DFT results

We ran PET-OMAD-S (machine-learned potential) on AlBiHRb in R3m and found that its lowest Γ-point phonon frequency excluding acoustic modes (imaginary reported as negative) is 59.31 cm⁻¹.
We ran PBEsol on Li2S2SeSn in Cmc2_1 and found that its lowest Γ-point phonon frequency excluding acoustic modes (imaginary reported as negative) is 48.28 cm⁻¹.
We ran PET-OMat-S (machine-learned potential) on Al4Co2Rh in R-3m and found that its lowest Γ-point phonon frequency excluding acoustic modes (imaginary reported as negative) is 154.3 cm⁻¹.
When AgInSe4Zn2 in Pm is calculated with PBEsol, the lowest Γ-point phonon frequency excluding acoustic modes (imaginary reported as negative) is 18.92 cm⁻¹.
When RuCo2Si4 in R-3m is calculated with GFN1-xTB (tight binding), the lowest Γ-point phonon frequency excluding acoustic modes (imaginary reported as negative) is 131.3 cm⁻¹.
When Al4Co4NiRu in P4/mmm is calculated with PET-OMat-S (machine-learned potential), the lowest Γ-point phonon frequency excluding acoustic modes (imaginary reported as negative) is 90.24 cm⁻¹.
We ran PBEsol on CuLiRbSe2 in I-4m2 and found that its lowest Γ-point phonon frequency excluding acoustic modes (imaginary reported as negative) is 76.24 cm⁻¹.
We ran PET-OMat-S (machine-learned potential) on Co5Ni3Ru2 in P3m1 and found that its lowest Γ-point phonon frequency excluding acoustic modes (imaginary reported as negative) is 46.01 cm⁻¹.
We ran r²SCAN on dolomite (C2CaMgO6) (uniaxially strained by +0.8% along [11-20]) and found that its lowest Γ-point phonon frequency excluding acoustic modes (imaginary reported as negative) is 151.5 cm⁻¹, its relative permittivity ε_r (electronic contribution, averaged over directions) is 2.656 and its long-wavelength refractive index n_∞ averaged over polarisation directions is 1.630. In experiments on unstrained C2CaMgO6 (dolomite, R-3), the refractive index is 1.62 (at 589 nm, mean of principal indices).
When Al5Co4Ru in P4/mmm is calculated with PET-OMat-S (machine-learned potential), the lowest Γ-point phonon frequency excluding acoustic modes (imaginary reported as negative) is 96.24 cm⁻¹.
When C2HfNi in P4/nmm is calculated with PET-OMat-S (machine-learned potential), the lowest Γ-point phonon frequency excluding acoustic modes (imaginary reported as negative) is 80.13 cm⁻¹.
We ran PBEsol on CrPt in Pmma (remark: not the ground state; doubtful) and found that its lowest Γ-point phonon frequency excluding acoustic modes (imaginary reported as negative) is 94.71 cm⁻¹.